DFT results

PET-OMat-S (machine-learned potential) run on Pb3S2Se (space group I4/mmm) (remark: without LO-TO splitting) finished: top optical phonon = 176 cm⁻¹